Calculated properties

Task: estimate the HSE06 on r2SCAN+rVV10 geometries result for ZB AlN containing 12.5% gallium and 12.5% lutetium (cation basis) (stress-free, one quasi-random Al36Ga6Lu6N48 cell) (remark: not checked against measurements).
Answer: valence band top measured from that of the wurtzite phase, using anion alignment -0.10 eV and CBM relative to wurtzite CBM (aligned at the anions) -0.49 eV

Task: estimate the r2SCAN ΔSCF on r2SCAN+rVV10 geometries result for a C atom (in C9H15Pt; bonded to 3 H and Pt; 5.1 Å above the adsorbate-free surface's top heavy atom) of the adsorbed product of the step Pt(MeCp)Me3 → C9H15Pt* + H* (Pt(MeCp)Me3 dissociates at a C-H bond of the ring's methyl) on p(2×2)-O/Pt(111) (0.25 ML, fcc hollow) (coverage 0.94 per nm²) (remark: not checked against measurements; the program warned about the relaxation's electronic state; the product may have lower forms).
Answer: initial-state part of the C 1s shift (relative to C bonded to 3 H and Pt in gaseous Pt(MeCp)Me3, after adding the adsorbate-free surface's work function) 2.50 eV

Q: What does r2SCAN on HSE06 geometries give for the N-Fe pair (N_{O}–Fe_{Ga}) in beta-gallium sesquioxide (space group C2/m) (charge +1, spin 5/2, on the Ga site with 6 O at a mean 2.00 Å and the O site with 3 Ga at a mean 1.87 Å, about Cs symmetry, nucleus: O with 3 Ga at 1.82 to 2.06 Å and 1 Fe at 2.13 Å, 2.13 Å from the atom with the most spin, mean of 2 alike)?
A: The ¹⁷O CQ is -2.80 MHz and the net spin within the atom's Voronoi cell is 0.077 electrons.

Q: What does r2SCAN give for the N-N pair (N_{Se}–N_{Se}) in 2H-tungsten(IV) selenide (space group P63/mmc) (2H polytype, at the measured lattice, charge 0, Cs symmetry, local vibrational mode: the 5th highest of 8)?
A: The harmonic wavenumber ν̃ is 547 cm⁻¹ and the harmonic vibrational wavenumber after double ¹⁴N → ¹⁵N substitution of the defect's two N atoms is 529 cm⁻¹.

Task: estimate the PBEsol on HSE06 geometries result for Pt on Al's site in wurtzite AlN (space group P63mc) (charge +1, spin 1, about C3v symmetry).
Answer: integrated spin density summed over all Al sites 0.14 electrons, integrated spin density summed over all N sites 1.04 electrons and integrated spin density summed over all Pt sites 0.83 electrons

Task: estimate the HSE06 on r2SCAN+rVV10 geometries result for the polar Pca2₁ phase of HfO2 with 6.25 cat.% Er and compensating vacancies on 1.56% of O sites ((001) film at 0% biaxial strain, one quasi-random Hf30Er2O63 cell, lowest unconstrained path found for polarization reversal in 32 formula units) (remark: not checked against measurements; the path passes a structure below both polar states).
Answer: energy barrier to polarisation reversal, ΔEb 34.9 meV per formula unit

Q: What does HSE06 give for an N vacancy with 2 H atoms added near the interface between Si3N4 and the polar faces of GaN (1.4 Å into the GaN from interface 1, the Ga face, (0001), of GaN against Si3N4) (remark: one site in one model; its depth differs with its charge; not checked against measurements)?
A: The −ΔE for the capture of 2 free H atoms, with q = +1 before and after capture is 4.26 eV and the −ΔE for the capture of 2 free H atoms, with q = 0 before and after capture is 3.75 eV.

Q: What does r2SCAN on HSE06 geometries give for Mg in an interstitial position (Mg_{i}) in elemental silicon (Si) (charge +1, spin 1/2, about Td symmetry, nucleus: Si with 4 Si at 2.35 to 2.36 Å, 7.09 Å from the atom with the most spin, mean of 12 alike) (remark: probably depends on the cell's size; sensitive to the k-mesh; the isotropic part lacks core polarization)?
A: The ²⁹Si isotropic hyperfine coupling constant is -2.61 MHz and the ²⁹Si dipolar hyperfine coupling T (A∥ = a_iso + 2T) is -0.32 MHz.

Q: What does r2SCAN give for substitutional Co on the Hf site (Co_{Hf}) in ordered Hf0.5Zr0.5O2 (space group P-1) (an ordered alloy) (remark: this charge state isn't settled)?
A: The cobalt Bader net charge at a total defect charge of +3 is 1.66 e, the cobalt Bader net charge at a total defect charge of +2 is 1.61 e and the cobalt Bader net charge at a total defect charge of 0 is 1.67 e.

Q: What does transition-state theory on rev-vdW-DF2//r2SCAN+rVV10 give for the reaction O-Fe(C5H5)* + H2 → O-FeH* + CpH (co-reactant's ligand exchange; following O-H* + FeCp2 → O-Fe(C5H5)* + CpH; the grafted Fe is bonded to one O and one OH of the surface) on α-cristobalite SiO2(101) with 4.9 Q3 silanols (single Si-OH) per nm² (1.63 nm² cell) (remark: r2SCAN+rVV10 missed its lab check on barriers; the products lie above the transition state)?
A: The base-10 logarithm of the per-site rate (s⁻¹, per free site) of barrier crossing from the gas at 1 Torr and 100 °C is -9.8, the base-10 logarithm of the per-site rate (s⁻¹, per free site) of barrier crossing from the gas at 1 Torr and 200 °C is -7.0, the base-10 logarithm of the per-site rate (s⁻¹, per free site) of barrier crossing from the gas at 1 Torr and 300 °C is -5.1 and the base-10 logarithm of the per-site rate (s⁻¹, per free site) of barrier crossing from the gas at 1 Torr and 400 °C is -3.8.

Q: What does r2SCAN give for a Zn atom (bonded to 4 O; 3.61 Å from the defect) (the lower in coupling of 2 such) at an O vacancy (charge 0; the missing O was bonded to 1 In and 3 Zn; nearest metals Zn at 1.9 Å, In at 2.2 Å, Zn at 2.3 Å, Zn at 2.3 Å and In at 3.3 Å) in a-InZnO (In:Zn = 2:1) (remark: such values missed their lab check; a learned potential made the glass; includes a lasting rearrangement of the glass; the sign means little, as η is near 1)?
A: The ⁶⁷Zn C_Q is 10.2 MHz and the ηQ is 0.94.

Q: What does r2SCAN+rVV10//rev-vdW-DF2 give for the formation of NH2NH* and H* from N2H4* on the Rh(111) slab with Cp preadsorbed at a surface density of 1.3 nm⁻² (1.57 nm² cell) (remark: the same calculation in rev-vdW-DF2 missed its lab check on clean surfaces' barriers; the slab's lower magnetic state isn't used; the clean surface's cell may differ in width)?
A: The TS energy shift, covered minus clean surface, gas-referenced is 0.18 eV.

Task: estimate the rev-vdW-DF2 result for Al(C2H5)2Cp adsorbed on Al/Cu-terminated θ-CuAl2(101) (remark: this method missed its lab check on binding energies).
Answer: free energy of adsorption with harmonic vibrational contributions at 200 °C and 10 Pa 0.01 eV, free energy of adsorption with harmonic vibrational contributions at 300 °C and 10 Pa 0.29 eV and free energy of adsorption with harmonic vibrational contributions at 400 °C and 10 Pa 0.56 eV

Q: What does DD-PBE0 on HSE06 geometries give for the vacancy-Si pair (V_{N}–Si_{B}) in c-boron nitride (charge 0, spin 1, about C3v symmetry, nucleus: N with 4 B at 1.56 to 1.58 Å, 3.39 Å from the atom with the most spin, mean of 3 alike) (remark: the sign means little, as η is near 1)?
A: The ¹⁴N quadrupole coupling constant e²qQ/h is 0.29 MHz.

Q: What does ωB97M-V/C-PCM//B3LYP-D4 give for the aqueous cleavage of the Ti-O bond of TiF3-OSi(OH)3 (a cluster model of a silicate of Ti) by H3PO4 (3 further explicit waters, etchant at 1 mol/L, a path on which the metal first binds the new group) (remark: this method missed its lab check; includes the metal's uptake of water; the metal may hold too few waters; forms with a further bridge, which can be much lower, were left out)?
A: The ΔG of the product complex vs. separated reactants (25 °C) is -55.9 kJ mol⁻¹.

Q: What does HSE06+D3(BJ) give for V_W near the a-HfO2/1L-WSe2 interface (3.2 Å into the monolayer WSe2 from interface 1, at a site bonded to 6 Se) (remark: one site in one model; a metastable level; the carrier is trapped on other atoms nearby; the defect moves or rebonds away from this site; this method missed its lab check)?
A: The vertical charge transition level (+1 → 0, at the charge-+1 geometry) above the valence band edge of monolayer WSe2 is 0.94 eV, the E_relax after vertical transition (+1 → 0) is 0.18 eV, the vertical charge transition level (0 → +1, at the charge-0 geometry) above the valence band edge of monolayer WSe2 is 0.52 eV, the E_relax after vertical transition (0 → +1) is 0.24 eV and the configuration-coordinate difference ΔQ between the +1 and 0 charge states is 2.3 amu^½ Å.

Task: estimate the harmonic transition-state theory on r2SCAN+rVV10//rev-vdW-DF2 result for the loss of one H atom from adsorbed Hf(NH2)Br2 to the Hf/N-terminated HfN(100) surface, leaving Hf(NH)Br2* and H* (remark: the same calculation in rev-vdW-DF2 missed its lab check on barriers; the barrier may be too low, as DFT didn't follow the whole path).
Answer: decadic logarithm of the forward rate coefficient in s⁻¹ at 200 °C 7.2, decadic logarithm of the forward rate coefficient in s⁻¹ at 300 °C 8.2, decadic logarithm of the forward rate coefficient in s⁻¹ at 400 °C 8.9 and log10(k_rev/s⁻¹) at 300 °C, per site at unit coverages 2.5

Task: estimate the r2SCAN+rVV10 result for Ti adatom on freestanding pristine 1H-WSe2 monolayer, biaxially stretched by 2% (where it lands, in a periodic sheet of 81 atoms).
Answer: absolute HOMO level on the vacuum scale, atom side -3.81 eV and lowest unoccupied eigenvalue aligned to the electrostatic vacuum potential on the atom's side -3.68 eV

Task: estimate the r2SCAN with semicore states result for an O atom (bonded to 1 In and 2 Ga at 1.82 to 2.14 Å) in amorphous In-Ga oxide (In:Ga = 1:5) (defect-free, quenched sample 8) (remark: such values missed their lab check; a learned potential made the glass).
Answer: oxygen-17 quadrupolar coupling C_Q 5.37 MHz

Task: estimate the TASK on r2SCAN+rVV10 geometries result for the short-circuited Ru/wz-AlN/Ru heterostructure with all layers (0001)-oriented (8 cation planes thick, hcp Ru strained to fit the film, abrupt single-domain model, with 1 N added for each outermost cation at its top interface) (remark: not checked against measurements; such voltages were far off in lab checks, mostly with the wrong sign).
Answer: built-in bias from the top-minus-bottom electron barrier difference at zero electric displacement 0.15 V

Q: What does r2SCAN give for the F-Sc pair (F_{i}–Sc_{Si}) in 4H-carborundum (space group P63mc) (in its lowest form at each charge) (remark: not checked against measurements)?
A: The charge-state +1 relaxation volume, Fermi level pinned to the valence band edge is 18.9 Å^3, the relaxation volume in charge state +1 with the Fermi level at the conduction band minimum is 19.3 Å^3, the strain derivative of the defect formation energy, dE_f/dε, for biaxial tension in the (001) plane, q = +1, EF at the VBM is -437 meV/%, the dE_f/dε for uniaxial stress ∥ [100] (ε > 0 in tension, q = +1, EF = E_VBM, min. over orientations) is -179 meV/% and the upper limit over orientations of the formation energy vs. tensile strain slope, uniaxial stress along [100], charge +1, Fermi energy at the valence band edge is -165 meV/%.

Task: estimate the HSE06-D3(BJ)//r2SCAN+rVV10 result for the etch step *Ga + *OH + HF(g) + NH3(g) → *Ga-F + H2O(g) + NH3(g) (HF turning OH into H2O, with NH3 as the proton's relay) on GaN(0001) with every outermost Ga singly capped (OH:H2O = 3:1) (1.05 nm² cell) (remark: not checked against measurements; a barrierless path may exist; a higher saddle may lie on the way; the polar slab has an unscreened field; the saddle covers only a later part of the step; the saddle may be that of another motion; the surface is metastable, as it has a lower form).
Answer: ETS − E_intermediate 0.36 eV, transition state energy with respect to the separated reactants -1.01 eV and overall barrier including desorption (largest rise from any state to a later one) 1.20 eV

Task: estimate the HSE06 result for the Ti-F pair (Ti_{Hf}–F_{O}) in ferroelectric orthorhombic hafnium(IV) oxide (charge +2, spin 1/2, on the O site with 3 Hf at a mean 2.10 Å, about C1 symmetry, nucleus: Ti with 6 O at 1.88 to 2.10 Å and 1 F at 2.47 Å, part of the defect, 2.1 Å from the atom with the most spin) (remark: the electron may be partly the host's own).
Answer: net spin within the atom's Voronoi cell -0.040 electrons, atomic s spin population ρs (PAW sphere) -0.002 electrons, p-orbital spin population in the atom's PAW sphere -0.003 electrons and d-projected spin magnetization within the atom's PAW sphere -0.038 electrons

Q: What does r2SCAN+rVV10//rev-vdW-DF2 give for the reaction AlH3(N(CH3)3)* → AlH3* + N(CH3)3* on Al/Sc-terminated Al3Sc(111) precovered with 3.0 (Cp) per nm² (2.03 nm² cell) (remark: the same calculation in rev-vdW-DF2 missed its lab check on clean surfaces' barriers; may include a further rebuilding of the surface; no saddle was found on the path)?
A: The E_max of the proposed path vs. gas-phase reactant is -0.59 eV.

Task: estimate the r2SCAN+rVV10 result for one V atom on free-standing monolayer 1H-MoSe2 with O in place of one Se of the upper face (where it lands from above).
Answer: atoms-in-molecules (AIM) charge on V 0.94 e, local magnetic moment on the V atom from Hirshfeld partitioning 3.33 Bohr magnetons, M_tot 5 Bohr magnetons, shortest V–O interatomic distance 1.95 Å, shortest V–Se interatomic distance 2.57 Å and shortest V–Mo interatomic distance 2.84 Å

Task: estimate the PBEsol on HSE06 geometries result for the vacancy-Hf pair (V_{N}–Hf_{Si}) in β-trisilicon tetranitride (space group P63/m) (charge 0, spin 1/2, on the N site with 3 Si at a mean 1.73 Å, about Cs symmetry, nucleus: N with 3 Si at 1.75 to 1.79 Å and 1 Hf at 2.74 Å, 2.74 Å from the atom with the most spin).
Answer: ¹⁴N Fermi contact hyperfine constant 30.3 MHz, ¹⁴N anisotropic hyperfine constant b (A∥ = a + 2b) 2.70 MHz, ¹⁴N quadrupole coupling constant e²qQ/h -1.75 MHz and net spin within the atom's Voronoi cell 0.067 electrons

Q: What does HSE06 give for interstitial H near the SiO2/Si0.5Ge0.5(001) interface, with the Si0.5Ge0.5 strained to Si (8.6 Å into the Si0.5Ge0.5 from interface 1, bonded to 1 Ge + 1 Si at charge +1, bonded to 1 Si at charge -1) (remark: one site in one model)?
A: The total spin magnetic moment (q = 0) is 1 Bohr magnetons, the closest-neighbor bond length of the H atom, to Si, charge state 0 is 1.571 Å, the intrinsic atomic orbital (IAO) partial charge of H in charge state 0 is -0.09 e and the largest Hirshfeld atomic magnetic moment, on Ge, in charge state 0 is 0.27 Bohr magnetons.

Q: What does rev-vdW-DF2 give for SiH3Cl* dissociation to SiH3* + Cl* on the Ni/Si termination of NiSi(111), Cp-precovered at 1.9 nm⁻² (1.54 nm² cell)?
A: The transition-state Si–Cl bond length for the bond being broken is 2.37 Å, the imaginary frequency of the transition state (magnitude, rigid slab) is 65 cm⁻¹, the total net Bader charge of the adsorbed species in the TS geometry is -0.32 e and the change in forward activation energy on including zero-point energy is -0.01 eV.

Task: estimate the LAK ΔSCF on r2SCAN geometries result for the O atom (of those within 4 Å) whose 1s level changes most at an O vacancy holding one H (charge -1; with two electrons trapped on metals) in a-In2O3 (remark: not checked against measurements; a learned potential made the glass; most sites may ionize in a larger cell; some sites aren't minima in HSE06; some sites include a lasting rearrangement of the glass; most sites are probably less stable than at charge +1).
Answer: 1-sigma scatter of the oxygen 1s core-electron binding energy shift (ΔCEBE) across 9 sites 0.44 eV

Q: What does r2SCAN give for ZrO2 with the tetragonal P42/nmc structure (clamped to the polar phase's (011) plane at +2% biaxial strain, in its own lowest orientation) (remark: not checked against measurements)?
A: The calculated energy band gap is 4.6 eV.

Task: estimate the PBEsol on HSE06 geometries result for Ge on Al's site next to Ge on Al's site in α-Al2O3 (space group R-3c) (charge +1, spin 1/2, about C3 symmetry, nucleus: Ge with 6 O at 1.87 to 1.94 Å, part of the defect, 2.84 Å from the atom with the most spin) (remark: this charge is never the stable one).
Answer: germanium-73 quadrupole coupling constant (QCC) -6.20 MHz and net spin within the atom's Voronoi cell -0.001 electrons

Q: What does PBE0-D3(BJ) on r2SCAN+rVV10 geometries give for the reaction Si-H + HCl → Si-Cl + H2 of one molecule with one Si-H bond in amorphous hydrogenated silicon with 10 at.% hydrogen content (simulated as H12Si108) (at one 1.49 Å bond picked for a low transition state, with the attacked Si bonded to H at 1.49, Si at 2.40, Si at 2.44 and Si at 2.47 Å, and the leaving H to 1 Si) (remark: not checked against measurements; a learned potential made the glass; some cells of the glass have a lower form)?
A: The pre-reaction complex (PRC) formation energy from the free gas molecule and the empty glass host is -0.46 eV.